DFT-r2SCAN predicts that Cd substituting for Sn in PdAuSn4 in P4/mmm (6.25% Cd) has an a-axis length of 4.641 Å, a unit-cell edge length c of 6.617 Å, an average of the 10 shortest interatomic distances from the doping site of 3.091 Å and a volumetric strain based on volume per atom of -0.747 %.
DFT-r2SCAN predicts that Zr substituting for Nb in Sc2NbSi2 in P4/mbm (1 in 6) has an a-axis length of 6.931 Å, a unit-cell edge length c of 3.777 Å, an average of the 4 shortest interatomic distances from the doping site of 2.774 Å and a volumetric strain based on volume per atom of 1.076 %.
DFT-r2SCAN gives La4SiAs2Se in P2/m, #10 an a-axis length of 7.589 Å, a unit cell dimension b of 4.374 Å and a unit-cell edge length c of 7.596 Å.
r2SCAN+D3(BJ) predicts that ordered WS0.5Te1.5 in Pm, #6 has an a-axis length of 6.138 Å, a unit cell dimension b of 3.407 Å, a unit-cell edge length c of 14.21 Å, a crystal density of 8.768 g/cm³, a ⟨dNN⟩ of 2.608 Å and a lattice angle β of the conventional cell of 94.12 degrees.
DFT-r2SCAN gives β-Hf an a-axis length of 3.538 Å, a crystal density of 13.39 g/cm³, a ⟨dNN⟩ of 3.064 Å and an average bond length from Hf to its 8 closest atoms of 3.064 Å. Experiment gives it a = 3.615 Å (β, A2 (bcc), high-temperature phase) and a density of 12.61 g/cm³ (bcc, 2273 K).
DFT-r2SCAN gives Br substituting for Cl (site 1 of 4) in CuAlCl4 in Pna21 (1 in 16) an a-axis length of 12.86 Å, a unit cell dimension b of 7.672 Å, a unit-cell edge length c of 6.122 Å, an average of the 2 shortest interatomic distances from the doping site of 2.366 Å and a volumetric strain based on volume per atom of 2.148 %.
DFT-r2SCAN gives a Si_{C} center in HfNb3CN2 in C2, #5 (on 1 of 5 sublattice sites) an a-axis length of 6.372 Å, a unit cell dimension b of 8.905 Å, a unit-cell edge length c of 4.485 Å, an average of the 6 shortest interatomic distances from the doping site of 2.391 Å and a volumetric strain based on volume per atom of 3.216 %.
DFT-r2SCAN predicts that an Y_{Rh} center in CsCl-type RhAl (on 1 of 16 sublattice sites) has an a-axis length of 3.018 Å, an average of the 8 shortest interatomic distances from the doping site of 2.798 Å and a volumetric strain based on volume per atom of 4.144 %.
DFT-r2SCAN gives a Fe_{Sn} center in SnS2 in Fd-3m, #227 (25% Fe-doped) an a-axis length of 10.25 Å, an average of the 6 shortest interatomic distances from the doping site of 2.339 Å and a volumetric strain based on volume per atom of -5.446 %.
DFT-r2SCAN predicts that Si substituting for P (site 2 of 2) in Al6P2As3Sb in Pm (1 in 8) has an a-axis length of 5.735 Å, a unit cell dimension b of 4.007 Å, a unit-cell edge length c of 12.09 Å, an average of the 4 shortest interatomic distances from the doping site of 2.419 Å and a volumetric strain based on volume per atom of 0.497 %.
DFT-r2SCAN gives Ni3Si in P6_3/mmc, #194 an a-axis length of 4.934 Å and a unit-cell edge length c of 3.954 Å.
DFT-r2SCAN predicts that a B_{Ge} center in hexagonal-diamond Ge (on 1 of 48 sublattice sites) has an a-axis length of 3.964 Å, a unit-cell edge length c of 6.556 Å, an average of the 4 shortest interatomic distances from the doping site of 2.142 Å and a volumetric strain based on volume per atom of -2.091 %.
DFT-r2SCAN gives an Ag_{Cu} center (next to 9 Cu and 3 Ni) in CoNi3Cu3 in R3m, #160 (8.33% Ag-doped) an a-axis length of 2.499 Å, a unit-cell edge length c of 43.37 Å, an average of the 12 shortest interatomic distances from the doping site of 2.555 Å and a volumetric strain based on volume per atom of 2.116 %.
DFT-HSE06 predicts that KAlS2 in C2/c, #15 has an a-axis length of 8.022 Å, a unit cell dimension b of 10.87 Å, a unit-cell edge length c of 5.826 Å, a crystal density of 1.961 g/cm³, a ⟨dNN⟩ of 2.498 Å and a lattice angle β of the conventional cell of 119.7 degrees.
DFT-HSE06 predicts that Ba2SeH2 in I4/mmm has an a-axis length of 4.183 Å, a unit-cell edge length c of 13.83 Å, a crystal density of 4.882 g/cm³, a ⟨dNN⟩ of 2.805 Å and an average bond length from Se to its 20 closest atoms of 3.850 Å.
r2SCAN+D3(BJ) predicts that Li substituting for Si in orthorhombic SiS2 in Ibam (1 in 12) has an a-axis length of 5.426 Å, a unit cell dimension b of 9.944 Å, a unit-cell edge length c of 5.354 Å and a volumetric strain based on volume per atom of -0.832 %.
DFT-r2SCAN predicts that an In_{Zr} center in Na2ZrTeO6 in R-3, #148 (on 1 of 4 sublattice sites) has an a-axis length of 5.531 Å, a unit-cell edge length c of 13.65 Å, an average of the 6 shortest interatomic distances from the doping site of 2.137 Å and a volumetric strain based on volume per atom of 0.663 %.
DFT-PBEsol gives a Zr_{Hf} center in Hf2Fe3Al in P6_3/mmc, #194 (on 1 of 12 sublattice sites) an a-axis length of 4.952 Å, a unit-cell edge length c of 7.961 Å, an average of the 16 shortest interatomic distances from the doping site of 2.922 Å and a volumetric strain based on volume per atom of 0.162 %.
DFT-r2SCAN gives Mo substituting for W in Zr2W2C3 in R-3m (1 in 8) an a-axis length of 3.165 Å, a unit-cell edge length c of 30.68 Å, an average of the 3 shortest interatomic distances from the doping site of 2.141 Å and a volumetric strain based on volume per atom of 0.056 %.
DFT-r2SCAN predicts that a Pb_{P} center in skutterudite IrP3 in Im-3, #204 (on 1 of 24 sublattice sites) has an a-axis length of 8.111 Å, an average of the 4 shortest interatomic distances from the doping site of 2.564 Å and a volumetric strain based on volume per atom of 2.532 %.
DFT-r2SCAN gives a Pd_{Nb} center in NbS in P-3m1, #164 (on 1 of 18 sublattice sites) an a-axis length of 3.320 Å, a unit-cell edge length c of 6.591 Å, an average of the 6 shortest interatomic distances from the doping site of 2.572 Å and a volumetric strain based on volume per atom of 0.962 %.
DFT-r2SCAN predicts that ordered Cd0.5Zn0.5S0.5Se0.5 in Pm, #6 has an a-axis length of 7.028 Å, a unit cell dimension b of 4.059 Å and a unit-cell edge length c of 13.45 Å.
DFT-PBEsol gives Zr6Ru5Pd in C2/m, #12 an a-axis length of 7.930 Å, a unit cell dimension b of 13.78 Å and a unit-cell edge length c of 4.596 Å.
DFT-r2SCAN predicts that Zr substituting for Ta in ScTaRuIr in F-43m (1 in 8) has an a-axis length of 6.374 Å, an average of the 8 shortest interatomic distances from the doping site of 2.811 Å and a volumetric strain based on volume per atom of 0.737 %.